DFT results

compound	system	functional	remark	relative electronic energy of the quartet state (doublet = 0) [eV]
gaseous Fe(CO)3(PH3)⁺	doublet, cation of: tricarbonyl(phosphine)iron	B2GP-PLYP-D3(BJ)//ωB97X-D3(BJ)	a ground state's spin is unsure	0.33
gaseous NiCl2(py)⁺	doublet, cation of: dichloro(pyridine)nickel	r2SCAN-D4//ωB97X-D3(BJ)	a ground state's spin is unsure	-0.70
gaseous Fe(C4H6)(CO)2⁺	doublet, cation of: (butadiene)dicarbonyliron	B2GP-PLYP-D3(BJ)//ωB97X-D3(BJ)	a ground state's spin is unsure	0.42
gaseous FeCpCl(CO)2⁻	doublet, anion of: dicarbonylchloro(cyclopentadienyl)iron	r2SCAN-D4//ωB97X-D3(BJ)	-	0.69
gaseous RuBr2(CO)2⁺	doublet, cation of: dibromodicarbonylruthenium	r2SCAN-D4//ωB97X-D3(BJ)	a ground state's spin is unsure	0.32
gaseous MnMe(CO)3⁻	doublet, anion of: tricarbonyl(methyl)manganese	r2SCAN-D4//ωB97X-D3(BJ)	-	0.45
gaseous RuF4⁺	doublet, cation of: ruthenium tetrafluoride	r2SCAN-D4//ωB97X-D3(BJ)	a ground state's spin is unsure	-0.04
gaseous TiMe2⁻	doublet, anion of: dimethyltitanium	ωB97M-V//ωB97X-D3(BJ)	spin-contaminated	0.26
gaseous PtBr2⁺	doublet, cation of: platinum dibromide	PBE0-D3(BJ)//ωB97X-D3(BJ)	a ground state's spin is unsure	-0.10
gaseous Fe(CO)4⁺	doublet, cation of: tetracarbonyliron	B2GP-PLYP-D3(BJ)//ωB97X-D3(BJ)	a ground state's spin is unsure	0.30
gaseous Mo(CO)2(PMe3)⁺	doublet, cation of: dicarbonyl(trimethylphosphine)molybdenum	ωB97M-V//ωB97X-D3(BJ)	-	0.30
gaseous Ru(NMe2)2⁺	doublet, cation of: bis(dimethylamido)ruthenium	r2SCAN-D4//ωB97X-D3(BJ)	-	0.18
gaseous Ti(NMe2)(OH)⁻	doublet, anion of: (dimethylamido)(hydroxo)titanium	B2GP-PLYP-D3(BJ)//ωB97X-D3(BJ)	spin-contaminated	0.37
gaseous TiCl(NH2)⁻	doublet, anion of: amidochlorotitanium	PBE0-D3(BJ)//ωB97X-D3(BJ)	-	0.02
gaseous CoCp(CO)(N2)⁺	doublet, cation of: carbonyl(cyclopentadienyl)(dinitrogen)cobalt	ωB97M-V//ωB97X-D3(BJ)	-	0.46
gaseous Ru(dmpd)	name: (2,4-dimethylpentadienyl)ruthenium	B2GP-PLYP-D3(BJ)//ωB97X-D3(BJ)	-	0.46
gaseous IrCp(NH3)⁻	doublet, rearranged, anion of: ammine(cyclopentadienyl)iridium	PBE0-D3(BJ)//ωB97X-D3(BJ)	-	0.41
gaseous MoCpH(CO)⁻	doublet, anion of: carbonyl(cyclopentadienyl)hydridomolybdenum	PBE0-D3(BJ)//ωB97X-D3(BJ)	a ground state's spin is unsure	0.16
gaseous TaS	name: tantalum monosulfide	r2SCAN-D4//ωB97X-D3(BJ)	a ground state's spin is unsure	-0.15
gaseous RhOCl2	name: dichlorooxorhodium	PBE0-D3(BJ)//ωB97X-D3(BJ)	-	0.55
gaseous Ru(dmae)2⁺	doublet, cation of: bis(2-dimethylaminoethoxo)ruthenium	ωB97M-V//ωB97X-D3(BJ)	a ground state's spin is unsure	0.09
gaseous FeCpH(CO)2⁻	doublet, anion of: dicarbonyl(cyclopentadienyl)hydridoiron	r2SCAN-D4//ωB97X-D3(BJ)	-	1.10
gaseous Co(allyl)(CO)⁺	doublet, cation of: (allyl)(carbonyl)cobalt	r2SCAN-D4//ωB97X-D3(BJ)	-	0.46
gaseous RhBr4	name: rhodium tetrabromide	B2GP-PLYP-D3(BJ)//ωB97X-D3(BJ)	-	0.97
gaseous Ru(EtCp)Et⁻	doublet, anion of: ethyl(ethylcyclopentadienyl)ruthenium	r2SCAN-D4//ωB97X-D3(BJ)	-	0.66
gaseous RuFCl3⁺	doublet, cation of: trichlorofluororuthenium	PBE0-D3(BJ)//ωB97X-D3(BJ)	-	0.17
gaseous WF3(OH)⁻	doublet, anion of: trifluoro(hydroxo)tungsten	r2SCAN-D4//ωB97X-D3(BJ)	-	0.20
gaseous RhI⁻	doublet, anion of: rhodium monoiodide	ωB97M-V//ωB97X-D3(BJ)	-	0.35
gaseous IrH2F⁺	doublet, cation of: fluorodihydridoiridium	B2GP-PLYP-D3(BJ)//ωB97X-D3(BJ)	-	0.53
gaseous PtOCl2⁻	doublet, anion of: dichlorooxoplatinum	B2GP-PLYP-D3(BJ)//ωB97X-D3(BJ)	-	0.10
gaseous MoCpMe(CO)⁻	doublet, anion of: carbonyl(cyclopentadienyl)(methyl)molybdenum	r2SCAN-D4//ωB97X-D3(BJ)	-	0.41
gaseous Rh(NMe2)3⁺	doublet, cation of: tris(dimethylamido)rhodium	PBE0-D3(BJ)//ωB97X-D3(BJ)	a structure keeps a stray imaginary mode	0.67